Simulation summary

Compound & Space group & Case & Method & Remark & Result \\
\hline
an adlayer of PhEt on Ru(10-11) & - & 1.59 nm² cell, PhEt: ethylbenzene & rev-vdW-DF2 & - & Φ(θ = 2.5 nm⁻²) 3.45 eV; average net Bader charge on each adsorbate at 2.5 nm^-2 -0.58 e \\
single Sn atom on freestanding pristine monolayer TiS$_{2}$ in the 1T phase & - & adatom binding site, substrate supercell of 48 atoms & r2SCAN+rVV10 & - & work function on the side with the atom 5.06 eV \\
an adlayer of SiF on Si-terminated PtSi(011) (axes b < a < c) & - & 1.58 nm² cell & rev-vdW-DF2 & the surface itself rearranges; at best metastable in rev-vdW-DF2; a forced packing, past saturation & Φ(θ = 12.7 nm⁻²) 6.44 eV; average net Bader charge on each adsorbate at 12.7 nm^-2 0.19 e \\
CHC adlayer on the Al/Co-terminated CoAl(110) surface & - & surface cell area 0.91 nm² & rev-vdW-DF2 & - & Φ(θ = 1.1 nm⁻²) 4.88 eV; average net Bader charge on each adsorbate at 1.1 nm^-2 -1.48 e; Φ(θ = 4.4 nm⁻²) 4.61 eV; average net Bader charge on each adsorbate at 4.4 nm^-2 -1.47 e; Φ(θ = 5.5 nm⁻²) 4.26 eV; average net Bader charge on each adsorbate at 5.5 nm^-2 -1.35 e \\
Ir(111) slab with an AlCl adsorbate layer & - & surface cell area 1.03 nm² & rev-vdW-DF2 & - & Φ(θ = 9.7 nm⁻²) 4.62 eV; average net Bader charge on each adsorbate at 9.7 nm^-2 1.25 e; Φ(θ = 10.7 nm⁻²) 5.01 eV; average net Bader charge on each adsorbate at 10.7 nm^-2 1.28 e \\
Cu(111) slab, initially bare, with O surface coverage of 13.7 atoms per square nanometre & - & 0.66 nm² surface cell & r2SCAN+rVV10 & a rebuilt layer, which a real surface needn't reach; this method missed its lab check on level shifts & WF 5.23 eV; modification-induced work function change, ΔΦ 0.28 eV \\
Mo(111) slab with a SiH$_{3}$ adsorbate layer & - & surface cell area 1.2 nm² & rev-vdW-DF2 & - & Φ(θ = 0.8 nm⁻²) 4.34 eV; average net Bader charge on each adsorbate at 0.8 nm^-2 -0.67 e; Φ(θ = 5.0 nm⁻²) 4.21 eV; average net Bader charge on each adsorbate at 5.0 nm^-2 -0.60 e; Φ(θ = 5.8 nm⁻²) 4.07 eV; average net Bader charge on each adsorbate at 5.8 nm^-2 -0.59 e \\
an adlayer of N(CH3)2 on Co/Si-terminated CoSi(100) & - & 1.17 nm² cell & rev-vdW-DF2 & the surface itself rearranges; a forced packing, past saturation & Φ(θ = 6.8 nm⁻²) 3.23 eV; average net Bader charge on each adsorbate at 6.8 nm^-2 -0.60 e \\
titanium monosilicide & Pnma, #62 & freestanding 0.33-nm-thick (100)-oriented thin film, 4 atomic planes, both surfaces ending in Ti 0.86 Å above the adjacent Si plane as cut & r²SCAN & this method missed its lab check on elements' work functions & Φ 3.17 eV \\
copper dialuminide & I4/mcm, #140 & freestanding 0.57-nm-thick (110)-oriented thin film, 5 atomic planes, both surfaces truncated at the Al plane 1.35 Å above the next Al plane & PBEsol on rescaled r2SCAN geometries & this method missed its lab check on elements' work functions & Φ 4.42 eV \\
tungsten silicide & I4/mmm, #139 & freestanding 1.19-nm-thick (101)-oriented thin film, 12 atomic planes, both surfaces ending in Si 0.99 Å above the adjacent W plane as cut & PBEsol on rescaled r2SCAN geometries & this method missed its lab check on elements' work functions & Φ 5.08 eV \\
Al(110) slab, initially bare, with N surface coverage of 17.8 atoms per square nanometre & - & 0.90 nm² surface cell & rev-vdW-DF2//r2SCAN+rVV10 & a rebuilt layer, which a real surface needn't reach; r2SCAN+rVV10 missed its lab check on level shifts & WF 3.54 eV; modification-induced work function change, ΔΦ -0.72 eV \\
AlCl adlayer on Al-terminated Al$_{3}$Ti(110) & - & surface cell area 1.4 nm² & rev-vdW-DF2 & - & Φ(θ = 7.1 nm⁻²) 4.89 eV; Φ(θ = 10.0 nm⁻²) 5.65 eV; average net Bader charge on each adsorbate at 10.0 nm^-2 -0.15 e \\
an adlayer of chd on Ru/Si-terminated CsCl-type RuSi(110) & - & 1.7 nm² cell, chd: 1,3-cyclohexadiene & rev-vdW-DF2 & - & Φ(θ = 0.6 nm⁻²) 4.54 eV; average net Bader charge on each adsorbate at 0.6 nm^-2 -0.17 e; Φ(θ = 1.2 nm⁻²) 4.12 eV; average net Bader charge on each adsorbate at 1.2 nm^-2 -0.23 e; Φ(θ = 1.8 nm⁻²) 3.76 eV; average net Bader charge on each adsorbate at 1.8 nm^-2 -0.27 e \\
an adlayer of CH3O on Si-terminated CoSi2(111) & - & 1.12 nm² cell & rev-vdW-DF2 & the surface itself rearranges; the thin slab's top layer has slid & Φ(θ = 6.3 nm⁻²) 4.08 eV; average net Bader charge on each adsorbate at 6.3 nm^-2 -0.81 e; Φ(θ = 8.1 nm⁻²) 3.91 eV; average net Bader charge on each adsorbate at 8.1 nm^-2 -0.80 e; Φ(θ = 9.0 nm⁻²) 3.66 eV; average net Bader charge on each adsorbate at 9.0 nm^-2 -0.80 e \\
atomic N(ads) layer on ZrSi$_{2}$(021) (Si-term., c < a < b) & - & surface cell area 0.92 nm² & rev-vdW-DF2 & the surface itself rearranges & Φ(θ = 17.5 nm⁻²) 4.77 eV; average net Bader charge on each adsorbate at 17.5 nm^-2 -2.07 e; Φ(θ = 18.6 nm⁻²) 5.18 eV; average net Bader charge on each adsorbate at 18.6 nm^-2 -2.06 e \\